DFT results

Formula	Space group	System	Functional	Remark	Result
zinc-blende BeS	F-43m	P on S's site	the study of a defect (r2SCAN, along one configuration coordinate)	-	acceptor-related photoluminescence bandwidth (room temperature) 0.49 eV; defect Huang-Rhys factor S 7.8
Al7As5Se3	Pmc21	Ge substituting for As (Ge_As)	the study of a defect (r2SCAN+rVV10, along one configuration coordinate)	-	acceptor-related photoluminescence bandwidth (room temperature) 0.31 eV; defect Huang-Rhys factor S 7.4
Be2SiS2Br4	Ibam	Al on Si's site	the study of a defect (r2SCAN+rVV10, along one configuration coordinate)	relaxed again to a volume 9% smaller than its try's	acceptor-related photoluminescence bandwidth (room temperature) 0.31 eV; defect Huang-Rhys factor S 3.9
PaNS	Pnma	C substituting for N (C_N)	the study of a defect (r2SCAN, along one configuration coordinate)	-	acceptor-related photoluminescence bandwidth (room temperature) 0.33 eV; defect Huang-Rhys factor S 8.9
tetragonal SiS2	I-42d	Al on Si's site	the study of a defect (r2SCAN, along one configuration coordinate)	-	acceptor-related photoluminescence bandwidth (room temperature) 0.41 eV; defect Huang-Rhys factor S 10.0
Ag2CdGeTeSe3	Cm	Pd substituting for Ag (Pd_Ag)	the study of a defect (r2SCAN+rVV10, along one configuration coordinate)	-	acceptor-related photoluminescence bandwidth (room temperature) 0.18 eV
GaC2H6TeBr	P1	Zn on Ga's site	the study of a defect (r2SCAN+rVV10, along one configuration coordinate)	-	acceptor-related photoluminescence bandwidth (room temperature) 0.29 eV; defect Huang-Rhys factor S 7.0
Ca3Al2P4	C2/c	Si substituting for P (Si_P)	the study of a defect (r2SCAN, along one configuration coordinate)	-	acceptor-related photoluminescence bandwidth (room temperature) 0.33 eV; defect Huang-Rhys factor S 11.5
Zn2Al2Se5	P21	As substituting for Se (As_Se)	the study of a defect (r2SCAN, along one configuration coordinate)	-	acceptor-related photoluminescence bandwidth (room temperature) 0.44 eV; defect Huang-Rhys factor S 23.5
NaInSe2	R-3m	As substituting for Se (As_Se)	the study of a defect (r2SCAN+rVV10, along one configuration coordinate)	-	acceptor-related photoluminescence bandwidth (room temperature) 0.35 eV; defect Huang-Rhys factor S 21.0
2H-SiC	P63mc	B on C's site	the study of a defect (r2SCAN+rVV10, along one configuration coordinate)	-	acceptor-related photoluminescence bandwidth (room temperature) 0.35 eV; defect Huang-Rhys factor S 2.7
Al5As3SeS2	Pmc21	Ge substituting for As (Ge_As)	the study of a defect (r2SCAN+rVV10, along one configuration coordinate)	-	acceptor-related photoluminescence bandwidth (room temperature) 0.36 eV; defect Huang-Rhys factor S 9.6
wurtzite-derived ZnSiN2	-	C substituting for N (C_N)	the study of a defect (r2SCAN, along one configuration coordinate)	-	acceptor-related photoluminescence bandwidth (room temperature) 0.54 eV; defect Huang-Rhys factor S 8.0
GaCH3Te	C2	Zn substituting for Ga (Zn_Ga)	the study of a defect (r2SCAN+rVV10, along one configuration coordinate)	-	acceptor-related photoluminescence bandwidth (room temperature) 0.29 eV; defect Huang-Rhys factor S 9.5
cubic ZnS	-	P substituting for S (P_S)	the study of a defect (r2SCAN+rVV10, along one configuration coordinate)	-	acceptor-related photoluminescence bandwidth (room temperature) 0.34 eV; defect Huang-Rhys factor S 10.8
rock-salt BaSe	-	K substituting for Ba (K_Ba)	the study of a defect (r2SCAN, along one configuration coordinate)	-	acceptor-related photoluminescence bandwidth (room temperature) 0.34 eV; defect Huang-Rhys factor S 24.7
CaIn2S4	Cccm	Cd substituting for In (Cd_In)	the study of a defect (r2SCAN+rVV10, along one configuration coordinate)	-	acceptor-related photoluminescence bandwidth (room temperature) 0.41 eV; defect Huang-Rhys factor S 26.2
AgPb3SiSe4Br3	P63	As substituting for Se (As_Se)	r2SCAN meta-GGA	-	acceptor-related photoluminescence bandwidth (room temperature) 0.38 eV
AgInGeSe2S2	C2	Ga on Ge's site	the study of a defect (r2SCAN, along one configuration coordinate)	-	acceptor-related photoluminescence bandwidth (room temperature) 0.29 eV; defect Huang-Rhys factor S 11.8
Li2Ba3Cu2MgGe2SiS12	P1	P substituting for S (P_S)	r2SCAN meta-GGA	-	acceptor-related photoluminescence bandwidth (room temperature) 0.33 eV
AlPaBr6Cl2	C2	Se substituting for Br (Se_Br)	r2SCAN+rVV10	relaxed again to a volume 11% smaller than its try's	acceptor-related photoluminescence bandwidth (room temperature) 0.45 eV
wurtz-stannite Ag2CdGeS4	-	Pd substituting for Ag (Pd_Ag)	the study of a defect (r2SCAN+rVV10, along one configuration coordinate)	-	acceptor-related photoluminescence bandwidth (room temperature) 0.25 eV; defect Huang-Rhys factor S 6.1
ordered Ga0.2Al0.8As0.5P0.5	P1	Si substituting for P (Si_P)	the study of a defect (r2SCAN, along one configuration coordinate)	-	acceptor-related photoluminescence bandwidth (room temperature) 0.18 eV
KCuMgSnS4	P31	Ni substituting for Cu (Ni_Cu)	the study of a defect (r2SCAN, along one configuration coordinate)	-	acceptor-related photoluminescence bandwidth (room temperature) 0.30 eV; defect Huang-Rhys factor S 9.1